Q: What does PBE give for HfS2 (P21/c)?
A: The closest interatomic contact involving hafnium is 2.486 Å.

Q: What does r2SCAN give for monoclinic HfO<sub>2</sub> (#12)?
A: The closest interatomic contact involving hafnium is 1.908 Å.